First-principles data

Compound & Symmetry & Case & Theory & Remark & Result \\
\hline
the aqueous cleavage of the Ge-Si bond of GeH-Si at a corner of a ten-atom cage cut from silicon and capped with H, as on a (111) face, with Si elsewhere (a cluster model of SiGe) by HF2⁻ & - & 3 further explicit waters, etchant at 1 mol/L, direct path with no adduct & ωB97M-V/SMD//B3LYP-D4 & this method missed its lab check & electronic energy change on forming the reactant complex from the isolated reactants -26.5 kJ mol⁻¹; electronic energy of the transition state relative to the separated reactants (Ge-F forms, Ge-Si breaks and H transfer) 124.4 kJ/mol; electronic energy of the post-reaction complex with respect to the separated reactants -17.1 kJ mol⁻¹ \\
HN(CH3)2 adsorbed on Al/Co-terminated CoAl(110) & - & - & detailed balance with unit sticking on r²SCAN+rVV10//rev-vdW-DF2 & the same calculation in rev-vdW-DF2 missed its lab check on binding energies; the slab's lower magnetic state isn't used & base-10 logarithm of the desorption rate constant in s⁻¹ at 200 °C 4.6; base-10 logarithm of the desorption rate constant in s⁻¹ at 300 °C 6.7; base-10 logarithm of the desorption rate constant in s⁻¹ at 400 °C 8.2 \\
initially bare Cu(110), after adsorbing 22.3 F per nm² & - & 0.72 nm² cell & r²SCAN+rVV10 & a rebuilt layer, which a real surface needn't reach & N$_{broken}$ (back bonds, per cell) 24 \\
low-density amorphous InGaZnO$_{4}$ (4.75 g/cm³) & - & O atom (bonded to 2 In and 1 Ga; 3.94 Å from the defect) at interstitial H (charge -1; as a hydroxyl; nearest metals Zn at 2.5 Å, In at 2.8 Å, Ga at 2.9 Å, In at 2.9 Å and Ga at 3.5 Å) & HSE06 on r²SCAN geometries & such values missed their lab check; a learned potential made the glass; it may ionize in a larger cell; metals trap two of the electrons, and in HSE06 such forms are almost never as stable as charge +1; includes a lasting rearrangement of the glass & ¹⁷O quadrupolar coupling constant C_Q 6.42 MHz \\
GeRhY & Pnma, No. 62 & geometry optimized at the r²SCAN level, axis convention b < a < c & DFT-PBEsol & - & Sharvin conductance per unit area through the (111) plane 0.368 ×10¹⁵ S/m² \\
CrB-type CaSi & Cmcm & - & DFT-PBEsol & not checked against measurements & (ħω_p,a)² 8.78 eV²; (ħω_p,b)² 4.89 eV²; squared Drude plasma frequency (ħω_p)² along c 13.5 eV² \\
pseudomorphic Ti overlayer on clean cubic TaN(100) & - & - & DFT-PBEsol & the same calculation in r2SCAN+rVV10 missed its lab check on wetting; a layer relaxed to another structure in this method; a soft, vacancy-free slab, unlike the real crystal; the slab's layers can slide, which moves energies by 0.2 eV & ΔE per atom for adding monolayer 3 from unstrained bulk metal 0.14 eV \\
monoclinic (P21/c) Hf0.5Zr0.5O2 with Mg on 3.12% of the cation sites, compensating vacancies on 1.56% of the O sites and uncompensated vacancies on 3.12% of the O sites & - & stress-free, one quasi-random Zr16Hf15MgO61 cell & r²SCAN+rVV10 & not checked against measurements & calculated E$_{gap}$ (counting any defect levels) 0.97 eV \\
SrZrO$_{3}$ perovskite & - & (001)-oriented film under -1% biaxial strain, space group P21/m & r²SCAN+rVV10 & not checked against measurements & effective number of nearest neighbors around Zr 6; largest zirconium shift from the ideal position 0.00 Å; largest oxygen shift from the ideal position 0.47 Å \\
Si$_{2}$H$_{6}$ on the hydroxylated ($\bar{1}$11) facet of monoclinic-phase HfO$_{2}$ bearing both terminal (2.3 nm⁻²) and bridging (2.3 nm⁻²) OH & - & undissociated, 0.76 molecules/nm² & ωB97M-V//r²SCAN+rVV10 & not checked against measurements & adsorption energy, negative when adsorption is favourable -0.70 eV \\
GaF3(01-12) at its sixfold site & - & reaction GaCl* + 2 F* → Ga vacancy + GaF2Cl(g) at a top Ga atom (originally bonded to 6 F), 2.01 nm² cell & r²SCAN+rVV10 & not checked against measurements & ΔE$_{des}$ of the etch product 4.46 eV \\
pristine NiSi(010) in the Pnma setting with b as the smallest lattice parameter & - & Cl atom (bonded to Si of the surface; Cl-surface Si 2.12 Å) of reacted GeCl4 (split into Cl3Ge (on Ni and Si) and Cl (on Si)), adsorbate coverage of 0.89 per nm² & r²SCAN+rVV10 & the thin slab distorts; the surface is metastable, as it has a lower form; other products may be lower & height relative to the topmost heavy atom of the surface before adsorption 2.0 Å \\
gas-phase dissociative ionization e⁻ + SiMe2(NHMe) → SiMe2⁺ + NHMe + 2 e⁻ & - & - & CCSD(T)//ωB97X-D3(BJ) & not checked against measurements & 0 K thermochemical limit for the reaction 10.99 eV \\
Al & Fm$\bar{3}$m, No. 225 & [11$\bar{2}$] shear on (111) at fixed hydrostatic p = 4 GPa, other σ$_{ij}$ relaxed, σ and ε taken with respect to the unsheared state at p & DFT (r2SCAN) & - & ε$_{⊥}$ (normal to the slip plane) at shear strain γ = 1.4% 0.0 %; ε$_{⊥}$ (normal to the slip plane) at shear strain γ = 3.5% 0.1 %; ε$_{⊥}$ (normal to the slip plane) at shear strain γ = 7% 0.4 %; ε$_{⊥}$ (normal to the slip plane) at shear strain γ = 10.5% 0.9 %; ε$_{⊥}$ (normal to the slip plane) at shear strain γ = 14% 1.5 % \\
interface between two L1_2-Al$_{3}$Sc(111) slabs with 8.1 interfacial Si atoms per nm² & - & bottom to top, close-packed rows parallel, leads twinned & DFT (r2SCAN) & an idealized interface & average Bader charge per Si atom in the interlayer -1.54 e; minimum Si-Al distance 2.55 Å; minimum Si-Sc distance 2.78 Å \\
bare Mo(110) & - & surface Mo atom (bonded to 10 Mo, and to C of the adsorbate; level with the adsorbate-free surface's top heavy atom; one of 2 alike) beside intact adsorbed benzotriazole, coverage 0.89 per nm² & r²SCAN on r²SCAN+rVV10 geometries & - & atoms-in-molecules (AIM) charge on Mo in the ground state 0.10 e; QTAIM charge of Mo in the presence of the core hole, including the hole's charge -0.34 e; spread of the Mo 3d5/2 initial-state shifts across like atoms (highest minus lowest) 0.22 eV \\
gaseous Ir(hfac)⁺ & - & doublet, cation of: (hexafluoroacetylacetonato)iridium & ωB97X-D3(BJ) & - & net atomic charge of iridium in the Hirshfeld scheme 0.76 e; Hirshfeld charge on the hexafluoroacetylacetonato ligand 0.24 e; Hirshfeld atomic spin population of iridium 0.99; Hirshfeld spin population on the hexafluoroacetylacetonato ligand 0.01 \\
In_Al defect 4.2 Å beneath the Al/Ni-terminated (110) surface of NiAl & - & - & rev-vdW-DF2 & this method missed its lab check on pure metals & In-on-Al defect formation energy E$_{f}$ (chemical potentials: gas-phase InH$_{3}$ − 3/2 H$_{2}$ for In, elemental solid for Al) -0.58 eV \\
GaN & - & P$_{N}$-N$_{i}$ associate, most stable geometry for each charge state & DFT (r2SCAN) & not checked against measurements & relaxation volume for q = +1, E$_{F}$ at the VBM 18.8 Å3; defect relaxation volume in charge state +1 at E$_{F}$ = E$_{CBM}$ 24.5 Å3; dΔE_f/dε for (001) in-plane biaxial strain (positive in tension), q = +1, ε$_{F}$ = 0 at the VBM -456 meV/%; lowest slope of formation energy vs. tensile strain among defect orientations, uniaxial stress along [100], charge +1, Fermi level at the valence band maximum -206 meV/%; maximum strain derivative of the defect formation energy over orientations, uniaxial tension along [100], charge state +1, Fermi level at the VBM -84 meV/% \\
vacancy-compensated Ca-doped Pca2₁ Hf$_{0.5}$Zr$_{0.5}$O$_{2}$, Ca on 3.12% of cation sites and vacancies on 1.56% of O sites & - & (111) layer under equibiaxial strain of -1%, one Zr$_{16}$Hf$_{15}$CaO$_{63}$ special quasi-random cell, domain-wall-free polarization reversal through the tetragonal phase & HSE06 on r²SCAN+rVV10 geometries & - & calculated E$_{gap}$ (at the transition state) 5.44 eV \\
gaseous NCO⁻ & - & singlet, anion of: the neutral radical of the isocyanato ligand & ωB97X-D3(BJ) & - & distance between C and N 1.185 Å; distance between C and O 1.226 Å; ∠N–C–O 180 deg \\
c-In$_{2}$O$_{3}$ & - & Fe$_{i}$, charge state +3, 5 unpaired electrons, free-carrier scattering neglected, defect concentration 1 × 10²⁰ cm⁻³ & PBEsol (partly with r²SCAN force constants) + T-matrix and Boltzmann transport & the same calculation in r2SCAN missed its lab check on dopants that give free carriers; the defect's scattering is probably a little low; leaves out scattering by the defect's spin or reorientation; rough, as an atom is too loosely held to be harmonic & mean phonon scattering rate at 0.5 THz due solely to defect-induced IFC changes 3.1 ns⁻¹; mean phonon scattering rate at 1 THz due solely to defect-induced IFC changes 340 ns⁻¹; mean phonon scattering rate at 1.5 THz due solely to defect-induced IFC changes 150 ns⁻¹; mean phonon scattering rate at 2 THz due solely to defect-induced IFC changes 93 ns⁻¹; mean phonon scattering rate at 3 THz due solely to defect-induced IFC changes 160 ns⁻¹; mean phonon scattering rate at 4 THz due solely to defect-induced IFC changes 140 ns⁻¹ \\
aqueous half-reaction [MoO2Cl2(H2O)2] + e⁻ ⇌ [MoOCl2(OH)2(H2O)]⁻ & - & - & r²SCAN-D4/SMD//B3LYP-D4 with no outer waters and a literature proton hydration energy & the same calculation in ωB97M-V/SMD missed its lab check; the method's mean absolute error on like measurements is 0.26 V & standard electrode potential relative to the standard hydrogen electrode (SHE) 0.08 V \\
amorphous Si3N4 with 4.3 NH2 and 4.3 NH per nm² & - & surface Si atom (bonded to 3 N, and to F of the adsorbate; 1.8 Å below the adsorbate-free surface's top heavy atom; Si-N 1.68 to 1.72 Å, Si-adsorbate F 1.61 Å) beside reacted F2 (split into 2 × F (on Si)), coverage 0.86 per nm² & r²SCAN ΔSCF on r²SCAN+rVV10 geometries & its lab check passed, but had no case like this; one small patch, and a learned potential made the glass; the surface is metastable, as it has a lower form; other products may be lower & Si 2p3/2 core-level binding energy (CLBE, from the surface's pre-adsorption vacuum level, aligned to one measured peak) 105.49 eV; ΔE$_{B}$(Si 2p3/2) relative to the substrate line 0.26 eV; Si 2p3/2 XPS shift due to initial-state effects, measured from the substrate's own peak -0.12 eV; Si 2p3/2 XPS shift due to final-state effects, measured from the substrate's own peak 0.38 eV \\
O atom at the [1$\bar{2}$10]-axis symmetric tilt grain boundary on the (20$\bar{2}$1) plane of hcp Ru & - & site of lowest segregation energy, one solute atom per 0.72 nm² & DFT (r2SCAN) & - & nearest Ru neighbor distance of the O solute 2.06 Å; Q$_{Bader}$(O solute) -1.04 e; atomic volume of the O solute (Voronoi) 9.8 Å3 \\
gas-phase reaction Y(MeCp)3 + H2O → Y(MeCp)2(OH) + MeCpH & - & - & PBE0-D3(BJ) & not checked against measurements; the saddle lies below the separated products; the barrier from the reactants' complex may be much higher & enthalpy of activation at 298 K (one step, relative to separated reactants) 1.3 kJ mol⁻¹; entropic term ΔS‡ of the one-step barrier at 298 K and 1 bar, measured from separated reactants -137 J/(mol K) \\
the aqueous equilibrium [TaO(OH)3(H2O)2] + C2H6O2 ⇌ [Ta(C2H4O2)(OH)3(H2O)] + 2 H2O & - & ligand, in any protonation state: ethylene glycol & r²SCAN-D4/SMD//B3LYP-D4 with no outer waters & not checked against measurements, and ωB97M-V/SMD's mean absolute error on binding constants is 8.1 log units & log10(K$_{eq}$) at T = 25 °C 5.5 \\
Cu(111) (clean) vs. a-HfO$_{2}$ (6.7 OH nm⁻²) & - & initial uptake of HfCl4 after the inhibitor iodoethane (100 Pa; a full layer wherever it stays), precursor pressure of 10 Pa & transition-state theory on rev-vdW-DF2//r²SCAN+rVV10 (no better than guessing on published processes) & this method missed its lab check on sticking probabilities; first steps on ideal surfaces, not a film's selectivity; one patch of a glass that a learned potential made; the limits are for a further step that takes 1 s or no time; this approach missed its lab check on selectivity; uptake on HfO2 may be too high & log10 uptake-rate ratio, Cu(111) over HfO$_{2}$, at 150 °C (lower bound) -8.8; log10 uptake-rate ratio, Cu(111) over HfO$_{2}$, at 250 °C (lower bound) -10.2; log10 uptake-rate ratio, Cu(111) over HfO$_{2}$, at 350 °C (lower bound) -11.1; log10(uptake rate on Cu(111) / uptake rate on HfO$_{2}$) at 150 °C, upper limit 0.0; log10(uptake rate on Cu(111) / uptake rate on HfO$_{2}$) at 250 °C, upper limit 0.0; log10(uptake rate on Cu(111) / uptake rate on HfO$_{2}$) at 350 °C, upper limit -0.1 \\
gaseous CHClCCl & - & - & ωB97M-V//ωB97X-D3(BJ) & not checked against measurements & adiabatic ionisation energy 8.53 eV \\
InAs (F-43m) with Be on 3.7% of the In sites (6.6×10²⁰ cm⁻³) & - & periodic array of neutral dopants, at the undoped r2SCAN+rVV10 lattice, no spin-orbit coupling & HSE06 on r²SCAN geometries & not checked against measurements & folding-corrected band slope dE/dk at the Fermi surface relative to the undoped band's 0.98; Bloch character of the unfolded band at the Fermi energy 98 %; contribution of beryllium orbitals to the band on the Fermi surface (FS) 0.5 %; site-projected band weight at the Fermi surface (replaced atom, before doping) 1.0 % \\
polar orthorhombic (Pca21) Hf0.5Zr0.5O2 with Cd on 3.12% of the cation sites and compensating vacancies on 1.56% of the O sites & - & stress-free, one quasi-random Zr16Hf15CdO63 cell & DFT (r2SCAN) & not checked against measurements & orientationally averaged ε$_{∞}$ 4.85 \\
aqueous conversion of [Ge(H2O)4]²⁺ (distorted seesaw, singlet) to [Ge(H2O)3]²⁺ (trigonal pyramidal, singlet) & - & balancing H2O in the liquid state & LC-ωPBE-D3(BJ)/SMD//B3LYP-D4 with no outer waters & not checked against measurements & standard Gibbs energy change at 25 °C 2.9 kJ mol⁻¹ \\